Computed values

r²SCAN gives the (010) surface of Ba2InPbP in P21/m (7.1 Å film) a D(E) averaged from about 0.2 eV below to about 0.2 eV above EF of 0.806 states/eV per atom. PBEsol+SOC gives the (100) surface of USbS in P4/nmm (4.0 Å film) a D(E) averaged from about 0.2 eV below to about 0.2 eV above EF of 1.684 states/eV per atom, a maximum local spin moment of 2.181 Bohr magnetons and a maximum absolute m_orb over all atomic sites of 2.690 Bohr magnetons. HSE gives a (112̄0)-oriented surface of Al3 Rh1 in P6₃/mmc (10.6 Å slab) a D(E) averaged from about 0.2 eV below to about 0.2 eV above EF of 0.215 states/eV per atom. BEEF-vdW gives a (112̄0)-oriented surface of Au1 Lu1 Si1 in P6̄m2 (4.3 Å slab) (remark: doubtful) a D(E) averaged from about 0.2 eV below to about 0.2 eV above EF of 0.847 states/eV per atom. DFT-LDA predicts that a (101)-oriented surface of Ca4 Mg1 in I4/m (11.1 Å slab) has a D(E) averaged from about 0.2 eV below to about 0.2 eV above EF of 1.248 states/eV per atom. HSE gives a (112̄0)-oriented surface of AlB2-type BaGa₂ in P6/mmm (13.1 Å slab) a D(E) averaged from about 0.2 eV below to about 0.2 eV above EF of 0.614 states/eV per atom. DFT-LDA predicts that a (010)-oriented surface of B1 Co1 Ni1 in Fdd2 (9.2 Å slab) has a D(E) averaged from about 0.2 eV below to about 0.2 eV above EF of 1.009 states/eV per atom. r2SCAN+D3(BJ)-ATM predicts that the (110) surface of ZnAl3 in P4/mmm (6.0 Å film) has a D(E) averaged from about 0.2 eV below to about 0.2 eV above EF of 0.462 states/eV per atom. HSE predicts that a (101)-oriented surface of As2 Cs1 Ru2 in I4/mmm (7.7 Å slab) has a D(E) averaged from about 0.2 eV below to about 0.2 eV above EF of 0.325 states/eV per atom. HISS gives the (100) surface of MoNi8 in I4/mmm (11.2 Å film) (remark: doubtful: the cells may be in different spin or electronic states, so their differences needn't come from the stated change) a D(E) averaged from about 0.2 eV below to about 0.2 eV above EF of 0.492 states/eV per atom. Experiment gives Pt3 V1 (phase not stated) an ordered moment of 1 μB (for V, 1.7 K, atomically ordered). HSE predicts that Pt3 V1 in Pm3̄m has a D(E) averaged from about 0.2 eV below to about 0.2 eV above EF of 0.526 states/eV per atom, a spin polarization near the Fermi level of 17.75 % and a maximum local spin moment of 1.865 Bohr magnetons. r²SCAN predicts that a (112̄0)-oriented surface of Cu1 Ge1 Sr1 in P6₃/mmc (6.2 Å slab) has a D(E) averaged from about 0.2 eV below to about 0.2 eV above EF of 0.671 states/eV per atom. HSE predicts that a (110)-oriented surface of Au1 Pd3 Zn4 in P4/mmm (6.1 Å slab) has a D(E) averaged from about 0.2 eV below to about 0.2 eV above EF of 0.265 states/eV per atom. r²SCAN gives a (010)-oriented surface of La6 N1 S2 Se3 in C2/m (6.1 Å slab) a D(E) averaged from about 0.2 eV below to about 0.2 eV above EF of 0.513 states/eV per atom. GGA-PBEsol gives Ba1 Cu1 Sb1 Sn1 in Cmcm a D(E) averaged from about 0.2 eV below to about 0.2 eV above EF of 0.384 states/eV per atom, an arithmetic mean of the Voigt and Reuss shear moduli of 24.90 GPa, an E_VRH of 64.70 GPa, a ν_VRH of 0.299, a polycrystalline longitudinal sound velocity of 3.542 km/s and a transverse acoustic velocity vT in polycrystalline form of 1.896 km/s. GGA-PBEsol predicts that Ga1 Pt4 Sn1 in P4/mmm has a D(E) averaged from about 0.2 eV below to about 0.2 eV above EF of 0.351 states/eV per atom, an arithmetic mean of the Voigt and Reuss shear moduli of 37.65 GPa, an E_VRH of 105.6 GPa, an elastic constant C11 of 214.7 GPa, an elastic constant C12 of 195.7 GPa and an elastic constant C13 of 157.9 GPa.